Simulation summary

With TASK, we obtain for Ga on Hf's site near the interface of amorphous HfO2 on amorphous InGaZn4O7 (0.7 Å into the amorphous HfO2 from interface 1, at a site bonded to 5 O) (remark: one site in one model; a metastable level in HSE06; the glass itself may hold the carrier; the same calculation in HSE06 missed its lab check) a thermodynamic charge-state transition energy (+1/0) measured from the valence band top of amorphous InGaZn4O7 of 0.21 eV.
Calculations on near-interface oxygen vacancy in a-Al2O3/a-InGaZn4O7 (site with 1 Ga, 3 In and 1 Zn neighbors in amorphous InGaZn4O7, 5.0 Å away from interface 2) with TASK (remark: one site in one model; the glass itself may hold the carrier; not converged with the cell's size; a lower structure may be missing; the same calculation in HSE06 missed its lab check) yield a thermodynamic charge-state transition energy (+2/0) measured from the valence band top of amorphous InGaZn4O7 of 1.55 eV.